When CaZrO3 (orthorhombic perovskite, Pnma) is measured, the refractive index is 2.06 (at 589 nm, greatest principal value). Calculations on CaZrO3 [Cmcm] with r²SCAN (remark: has imaginary modes) yield a high-frequency dielectric constant ε_∞ of 4.25, a refractive index (RI) of 2.06, a n_max − n_min of 0.024, a below-bandgap Fresnel reflectance of 0.120, an optical polarizability of 8.13 Å³ per formula unit and a highest LO frequency of the IR-active modes of 752 cm^-1.
Calculations on CuSm2RbSe4 [Cmcm, No. 63] with r2SCAN and r2SCAN+rVV10 yield a high-frequency dielectric constant ε_∞ of 6.64, an ionic dielectric constant ε_ion of 7.93, a refractive index (RI) of 2.58, a n_max − n_min of 0.230, a below-bandgap Fresnel reflectance of 0.194 and an optical polarizability of 33.6 Å³ per formula unit.